DFT results

Hf2NiIr [Fm-3m]
functional: DFT (r2SCAN)
volume: 16.6 Å³/atom

hexagonal LaFBr2 [P6_3/mmc]
functional: PET-MAD-S 1.6+D3(BJ) (machine-learned potential)
volume: 26.6 Å³/atom

trigonal ordered Ga0.5Al0.5As0.5Sb0.5 [P3m1], (0001)-plane biaxial strain: -3.6%
functional: r2SCAN+D4
volume: 24.1 Å³/atom

ScHf3N2S2 [P3m1]
functional: optB86b-vdW
volume: 14.2 Å³/atom

AgPN2 [I-42d]
functional: vdW-DF3-opt1
volume: 11.0 Å³/atom

monoclinic ordered Sr0.5Ca0.5SnS2 [P2/m]
functional: vdW-DF2
volume: 27.5 Å³/atom

trigonal HfSSe [P3m1]
functional: r2SCAN+D3(BJ)
volume: 23.8 Å³/atom

orthorhombic strontium platinum oxide (SrPtO3) [Imma]
functional: hybrid DFT (HSE06)
volume: 12.3 Å³/atom

trigonal PbSn2Se2Te [P3m1]
functional: PET-OMAD-S (machine-learned potential)
volume: 28.5 Å³/atom

cubic intermetallic YHfPtPd [F-43m]
functional: BLYP
volume: 20.5 Å³/atom

monoclinic CH5NO2 [Pc], at a pressure of 4 GPa
functional: PET-MAD-S 1.6+D3(BJ) (machine-learned potential)
volume: 7.1 Å³/atom

rhombohedral ordered Si0.5Ge0.3Sn0.2 [R3m], at a pressure of 2 GPa
functional: r2SCAN+rVV10+SOC
volume: 22.8 Å³/atom